Calculations on Ba$_2$CrO$_4$ (space group Pnma) with r2SCAN+U yield a mean Bader charge (Ba) of 1.58 e, a mean Bader charge (Cr) of 1.89 e and a mean Bader charge (O) of -1.27 e. Calculations on Bi$_3$O$_{10}$P$_2$ (space group P$\bar{1}$) with r²SCAN yield a mean Bader charge (Bi) of 2.15 e, a mean Bader charge (P) of 3.87 e and a mean Bader charge (O) of -1.42 e. Calculations on Heusler Cu$_2$GaSc with r²SCAN yield a mean Bader charge (Sc) of 1.50 e, a mean Bader charge (Cu) of -0.61 e and a mean Bader charge (Ga) of -0.29 e. With r²SCAN, we obtain for Cu$_2$Na$_2$NpSe$_4$ (space group C2/m) a mean Bader charge (Na) of 0.87 e, a mean Bader charge (Cu) of 0.34 e, a mean Bader charge (Np) of 1.84 e and a mean Bader charge (Se) of -1.06 e. With r²SCAN, we obtain for YAl4Sn (space group F-43m) a mean Bader charge (Y) of 1.47 e, a mean Bader charge (Al) of -0.30 e and a mean Bader charge (Sn) of -0.26 e. Calculations on TaRu2Au (space group P4/mmm) with r²SCAN yield a mean Bader charge (Ta) of 1.52 e, a mean Bader charge (Ru) of -0.33 e and a mean Bader charge (Au) of -0.87 e. Calculations on B$_6$Co$_{21}$In$_2$ (space group Fm$\bar{3}$m) with r²SCAN yield a mean Bader charge (Co) of 0.10 e, a mean Bader charge (In) of 0.61 e and a mean Bader charge (B) of -0.54 e. Calculations on InLaO$_3$ (space group R$\bar{3}$c) with r²SCAN yield a mean Bader charge (La) of 2.14 e, a mean Bader charge (In) of 1.95 e and a mean Bader charge (O) of -1.36 e. Calculations on Cu$_3$O$_{14}$P$_4$Zn (space group P2$_1$/c) with r2SCAN+U yield a mean Bader charge (Cu) of 1.35 e, a mean Bader charge (Zn) of 1.43 e, a mean Bader charge (P) of 3.88 e and a mean Bader charge (O) of -1.50 e. With r²SCAN, we obtain for Ba3Al4 (space group Immm) a mean Bader charge (Ba) of 1.14 e and a mean Bader charge (Al) of -0.86 e. With r²SCAN, we obtain for Al$_5$Mn$_2$Ti (space group I4/mmm) a mean Bader charge (Ti) of 0.89 e, a mean Bader charge (Mn) of -0.69 e and a mean Bader charge (Al) of 0.10 e. With r²SCAN, we obtain for B$_2$LaRh$_2$ (space group Fddd) a mean Bader charge (La) of 1.63 e, a mean Bader charge (Rh) of -0.63 e and a mean Bader charge (B) of -0.19 e. With r2SCAN+rVV10, we obtain for Ba$_4$IrSe (space group C2/m) a mean Bader charge (Ba) of 0.86 e, a mean Bader charge (Ir) of -2.00 e and a mean Bader charge (Se) of -1.46 e. With r²SCAN, we obtain for B$_6$Ba$_2$O$_{13}$Zn$_2$ (space group P$\bar{1}$) a mean Bader charge (Ba) of 1.69 e, a mean Bader charge (Zn) of 1.34 e, a mean Bader charge (B) of 2.42 e and a mean Bader charge (O) of -1.58 e. With r²SCAN, we obtain for AuIr$_5$Zn$_6$ (space group Immm) a mean Bader charge (Ir) of -0.65 e, a mean Bader charge (Au) of -0.46 e and a mean Bader charge (Zn) of 0.62 e. With r²SCAN, we obtain for Fe$_2$La$_6$Mg (space group Immm) a mean Bader charge (La) of 0.58 e, a mean Bader charge (Mg) of -0.88 e and a mean Bader charge (Fe) of -1.31 e. Calculations on CoO$_6$PdRh$_2$ (space group Cmmm) with r2SCAN+U yield a mean Bader charge (Co) of 1.44 e, a mean Bader charge (Pd) of 1.06 e, a mean Bader charge (Rh) of 1.59 e and a mean Bader charge (O) of -0.95 e. With r2SCAN+rVV10, we obtain for K2CeI4Cl2 (space group C2/m) a mean Bader charge (K) of 0.88 e, a mean Bader charge (Ce) of 1.96 e, a mean Bader charge (I) of -0.59 e and a mean Bader charge (Cl) of -0.68 e. With r²SCAN, we obtain for BaIn$_7$Sn$_5$ (space group Imm2) a mean Bader charge (Ba) of 1.30 e, a mean Bader charge (In) of 0.00 e and a mean Bader charge (Sn) of -0.26 e. Calculations on CFeGaV (space group P$\bar{3}$m1) with r²SCAN yield a mean Bader charge (V) of 1.21 e, a mean Bader charge (Fe) of 0.62 e, a mean Bader charge (Ga) of -0.35 e and a mean Bader charge (C) of -1.48 e. Calculations on C$_6$H$_{10}$FNO$_4$ (space group P$\bar{1}$) with r2SCAN+rVV10 yield a mean Bader charge (C) of 0.77 e, a mean Bader charge (H) of 0.23 e, a mean Bader charge (O) of -1.22 e, a mean Bader charge (N) of -1.32 e and a mean Bader charge (F) of -0.67 e. Calculations on Ce(H$_2$PO$_2$)$_3$·H$_2$O (space group P$\bar{1}$) with r2SCAN+rVV10 yield a mean Bader charge (Ce) of 2.33 e, a mean Bader charge (H) of -0.27 e, a mean Bader charge (P) of 3.44 e and a mean Bader charge (O) of -1.49 e. Calculations on Ga$_4$MgSr$_5$ (space group P4/mmm) with r²SCAN yield a mean Bader charge (Sr) of 1.24 e, a mean Bader charge (Mg) of -0.82 e and a mean Bader charge (Ga) of -1.35 e. Calculations on AmCO$_5$Rb (space group P6$_3$/mmc) with r²SCAN yield a mean Bader charge (Rb) of 0.90 e, a mean Bader charge (Am) of 2.38 e, a mean Bader charge (C) of 2.35 e and a mean Bader charge (O) of -1.13 e.